Computed values

Task: estimate the ωB97M-V//ωB97X-D3(BJ) result for gaseous Co(NH2)2Cl2 (remark: a ground state's spin is unsure).
Answer: ground-state spin multiplicity 6

Task: estimate the r2SCAN+rVV10 result for a tetragonal P4mm PbZr0.5Ti0.5O3(001) slab between two Ir-terminated IrAl(001) contacts held at the same potential (17 cation planes thick, ending in (Zr,Ti)O2, ordered alloy, CsCl-type IrAl strained to fit the film, abrupt single-domain model, planes counted from the interface that the polarization points away from) (remark: not checked against measurements; the electrode is strained by up to 5.7%).
Answer: mean QTAIM charge of the cations in cation plane 7 2.46 e, mean QTAIM charge of the cations in cation plane 8 1.40 e, mean QTAIM charge of the cations in cation plane 9 2.46 e, mean QTAIM charge of the cations in cation plane 10 1.40 e, mean QTAIM charge of the cations in cation plane 11 2.46 e and mean QTAIM charge of the cations in cation plane 12 1.40 e

Q: What does HISS give for O-site Cl in cuprite Cu2O (total magnetic moment 0 μB for q = +1 and 1 μB for q = 0) (remark: it has rearranged away from the named sites; one charge is never the lowest (negative U); from an extrapolated curve; such values missed their lab check)?
A: The lattice relaxation energy in charge state 0, starting from the relaxed structure of charge state +1 is 0.76 eV.

Q: What does HSE06 on r2SCAN geometries give for an O atom (bonded to 2 In and 1 Ga; 2.61 Å from the defect) at interstitial H (charge -1; as H on metal; nearest metals In at 1.8 Å, Zn at 2.2 Å, In at 2.8 Å, In at 3.2 Å and In at 3.2 Å) in amorphous In-Ga-Zn oxide (In:Ga:Zn = 10:1:1) (remark: such values missed their lab check; a learned potential made the glass; usually not the lowest form at this charge; includes a lasting rearrangement of the glass)?
A: The ¹⁷O quadrupole coupling C_Q (eQV_zz/h) is 5.27 MHz.

Task: estimate the DFT (r2SCAN) result for phosphorus on Ir sites in the IrAl(110) / Ta-terminated WC-type TaN(0001) coincidence interface (areal solute density 1/1.14 nm⁻², commensurate 9:16 surface cells, θ = 5.9°, ε(TaN) = -0.4%, -4.2%) (remark: not checked against measurements; an idealized interface, with no sites tried inside the TaN).
Answer: segregation energy at the most stable site, relative to a substitutional site in bulk IrAl (negative = favorable segregation) -2.16 eV

Task: estimate the RPBE//rev-vdW-DF2 result for the reaction SiCl3CH3* → SiCl2CH3* + Cl* on Si/Ti-terminated C54-TiSi2(131) (axes a < b < c) (remark: not checked against measurements).
Answer: ΔEr (each adsorbed species calculated separately) -1.82 eV

Q: What does G0W0@ωB97X-D3(BJ)//ωB97X-D3(BJ) give for gaseous Nb(NtBu)Cl3 (name: (tert-butylimido)trichloroniobium) (remark: not checked against measurements)?
A: The electron binding energy of occupied level 1, numbered downward from the highest with degenerate levels taken together is 10.3 eV, the electron binding energy of occupied level 2, numbered downward from the highest with degenerate levels taken together is 11.6 eV, the electron binding energy of occupied level 3, numbered downward from the highest with degenerate levels taken together is 12.1 eV, the electron binding energy of occupied level 4, numbered downward from the highest with degenerate levels taken together is 12.6 eV, the electron binding energy of occupied level 5, numbered downward from the highest with degenerate levels taken together is 12.9 eV and the electron binding energy of occupied level 6, numbered downward from the highest with degenerate levels taken together is 13.2 eV.

Task: estimate the TASK result for C on O's site near the interface of amorphous HfO2 on amorphous In2O3 (6.4 Å into the amorphous In2O3 from interface 1) (remark: one site in one model; one charge is only metastable; includes a wider rearrangement of the stack; an unsure charge correction; its depth differs with its charge; the same calculation in HSE06 missed its lab check).
Answer: thermodynamic charge-state transition energy (+6/+5) measured from the valence band top of amorphous In2O3 5.23 eV and thermodynamic charge-state transition energy (+6/+4) measured from the valence band top of amorphous In2O3 2.98 eV

Q: What does DD-PBE0 on HSE06 geometries give for Zr-site Sr in monoclinic ZrO2 (charge -1, spin 1/2, about C1 symmetry, nucleus: Zr with 7 O at 1.98 to 2.34 Å, 2.11 Å from the atom with the most spin) (remark: this charge is never the stable one; the isotropic part is numerically unsure by about 3 MHz; the isotropic part lacks core polarization)?
A: The isotropic component of the ⁹¹Zr hyperfine tensor is 13.1 MHz.

Q: What does PBE0-D3(BJ)/SMD//B3LYP-D4 give for the cleavage of the Si(OH)2-O Si-O bond in ring Si(OH)2O(SiH2O)2 (strained-SiO2 cluster model) by HF in the presence of H3PO4, in water (3 additional explicit water molecules, 1 M preassociated etchant, associative pathway) (remark: this method missed its lab check)?
A: The Gibbs energy change ΔG for forming the prereaction complex from the separated reactants at 25 °C is 21.2 kJ mol⁻¹, the free energy of the Si–F bond-forming transition state TS1 relative to the isolated reactants at 25 °C is 52.7 kJ mol⁻¹, the ΔG(INT) vs. separated reactants (adduct, 25 °C) is 31.4 kJ mol⁻¹, the Gibbs free energy of TS2 (Si–O bond cleavage with H transfer) relative to the separated reactants at 25 °C is 38.3 kJ mol⁻¹ and the Gibbs free energy of the product complex relative to the separated reactants at 25 °C is -13.1 kJ mol⁻¹.

Task: estimate the DFT (r2SCAN) result for an In atom (bonded to 6 O; 3.12 Å from the defect) at interstitial H (charge +1; as a hydroxyl; nearest metals In at 2.5 Å, In at 2.7 Å, Ga at 2.7 Å, In at 2.7 Å and In at 2.9 Å) in non-crystalline In-Ga oxide of metal composition In:Ga = 2:1 (remark: such values missed their lab check, which had only other elements; a learned potential made the glass).
Answer: ¹¹⁵In nuclear quadrupole coupling constant (C_Q) -188 MHz and EFG asymmetry parameter η 0.69

Q: What does LAK on r2SCAN geometries give for a Zn atom (bonded to 5 O; 2.58 Å from the defect) at interstitial H (charge -1; as a hydroxyl; nearest metals In at 2.3 Å, In at 2.5 Å, Zn at 2.5 Å, Zn at 2.6 Å and Zn at 2.7 Å) in a-InGaZnO (In:Ga:Zn = 2:1:3) (remark: such values missed their lab check; a learned potential made the glass; metals trap two of the electrons, and in HSE06 such forms are almost never as stable as charge +1; the sign means little, as η is near 1)?
A: The electric quadrupole interaction constant C_Q(⁶⁷Zn) is 22.1 MHz.

Q: What does DFT (r2SCAN) give for an In atom (bonded to 5 O; to 6 O without the defect; 2.24 Å from the defect) at an O vacancy (charge +2; the missing O was bonded to 4 In; nearest metals In at 2.2 Å, In at 2.6 Å, In at 2.7 Å, In at 2.8 Å and In at 3.6 Å) in amorphous In2O3 (remark: such values missed their lab check, which had only other elements; a learned potential made the glass; includes a lasting rearrangement of the glass)?
A: The ¹¹⁵In nuclear quadrupole coupling constant (C_Q) is 163 MHz and the EFG asymmetry parameter η is 0.34.

Task: estimate the DFT (r2SCAN) result for Sn on Hf's site next to interstitial Cu in monoclinic HfO2 (P21/c) (charge +1) (remark: such values missed their lab check).
Answer: initial-state ΔEB(O 1s), defective minus perfect crystal, for a single atom 3.1 Å from the defect centre (lower signed value of 2 site types there) 0.34 eV, O 1s BE shift vs. defect-free bulk in the initial-state approximation (single atom 3.1 Å from the defect centre, higher-valued of 2 environments at this distance) 0.43 eV and O 1s EB(defective) − EB(pristine) in the initial-state picture for an atom 3.4 Å from the defect centre 0.28 eV

Task: estimate the optB88-vdW//rev-vdW-DF2 result for the reaction Rh(EtCp)(CO)2* + O* → Rh(EtCp)(CO)* + CO2* on Rh(111) precovered with 7.6 O per nm² (A = 1.57 nm²) (remark: the same calculation in rev-vdW-DF2 missed its lab check on clean surfaces' barriers; the layer has a lower arrangement that the search missed; the layer rearranges into a higher form than its reference, and a lower one may exist; the search may have missed a lower arrangement of the layer; the clean surface's cell may differ in width).
Answer: transition-state energy relative to that on the clean surface, both referenced to the gas phase 1.40 eV

Q: What does DFT (PBEsol) give for O-deficient, Sc-doped monoclinic HfO2 (P21/c), 6.25% of cation sites holding Sc and 1.56% of O sites empty for charge neutrality (+1% biaxial strain relative to the polar phase's (111) plane, lowest-energy orientation for this phase, one Hf30Sc2O63 SQS cell) (remark: not checked against measurements)?
A: The total energy relative to the ferroelectric orthorhombic (Pca2_1) film is 20.4 meV per formula unit.

Task: estimate the rev-vdW-DF2 result for the band of the Mo-O stretch of OH bonded to Mo and Zn (mixed with the skeletal bend at Zn bonded to four O; one mode per cell) at the reacting site after the step O-H* + MoO2Cl2 → O-MoO2Cl* + HCl on hydroxylated (0001) face of wurtzite-phase ZnO with bridging OH at an areal density of 5.6 nm⁻² (simulation cell of 1.1 nm²) (remark: such values missed their lab check in r2SCAN+rVV10; the slab has an unscreened polarization field; the product may have lower forms).
Answer: harmonic frequency 467 cm-1

Task: estimate the DFT (r2SCAN) result for a perfect crystal of C11b MoSi2 (tensile test along the (101) normal at 0 K with fixed in-plane lattice parameters and no shear, slip prevented by using the smallest cell, tension taken as positive).
Answer: σn at ε = 18% 42.5 GPa, σn at ε = 21% 43.6 GPa, σn at ε = 22.5% 43.7 GPa, σn at ε = 23.25% 43.6 GPa, σn at ε = 24% 43.5 GPa and σn at ε = 27% 42.8 GPa

Task: estimate the ωB97X-D3(BJ) result for the reactant adduct in the vapor-phase protolysis step Ta(NH2)2Cl3 + NH3 → Ta(NH2)3Cl2 + HCl (multiplicity = 1).
Answer: distance between the Ta and Cl atoms whose bond is broken in the reaction 2.37 Å, MBO of the Ta–Cl bond that breaks in the reaction 1.01, distance between the H and N atoms whose bond is broken in the reaction 1.02 Å, MBO of the H–N bond that breaks in the reaction 0.96, tantalum–nitrogen distance for the bond that the reaction forms 2.35 Å and tantalum-nitrogen bond order from Mayer analysis for the bond that the reaction forms 0.42

Task: estimate the r2SCAN ΔSCF on r2SCAN+rVV10 geometries result for a C atom (bonded to N and 3 C; one of 2 alike) of intact adsorbed W(NtBu)2(NMe2)2 on bare Ir(111) surface (at a coverage of 0.63/nm²) (remark: its lab check passed, but had no case like this; a charge-transfer final state, so the main line may lie higher).
Answer: C 1s core-level binding energy relative to EF (calibrated against one experimental peak) 286.10 eV

Task: estimate the HSE06-D3(BJ)//r2SCAN+rVV10 with a ωB97M-V cluster correction result for the etch step (*Si)(*SiH)2Si(NH2) + H2O(g) → (*Si)(*SiH)Si(NH2)(OH) + *SiH2 (H2O breaking the Si-Si chain bond) on Si(110):H (1 H per top Si) (in-plane cell area of 1.25 nm²) (remark: r2SCAN+rVV10 missed its lab check on barriers).
Answer: reaction barrier measured from the adsorbed initial state 2.40 eV, E(TS) − E(separated reactants) 2.13 eV and reverse barrier 1.91 eV

Q: What does r2SCAN+rVV10 give for polar Pca2₁ ZrO2 containing Er on 6.25% of cation sites together with compensating O-site vacancies on 1.56% of O sites (uniform switching with polar-spacer interchange, (111) film, ε_biax = +2%, one quasirandom Zr30Er2O63 cell)?
A: The anion switching displacement relative to the cations (mean) is 0.463 Å and the average effective charge carried by an anion during switching is -1.96 e.

Task: estimate the DFT (PBEsol) result for Mo diffusion in bulk Ru (remark: the same calculation in r2SCAN missed its lab check).
Answer: diffusion barrier of the Mo_RuV_Ru pair 2.52 eV

Q: What does DFT (r2SCAN) give for Cl diffusion along the Σ5 (001) twist grain boundary in bcc Mo (remark: this method missed its lab check)?
A: The diffusion barrier of the Cl_MoV_Mo pair along [310] is 1.44 eV, the diffusion barrier of the Cl_MoV_Mo pair along [-130] is 1.44 eV, the Em(Cl_i) along [310], interstitial or interstitialcy is 1.45 eV and the Em(Cl_i) along [-130], interstitial or interstitialcy is 1.45 eV.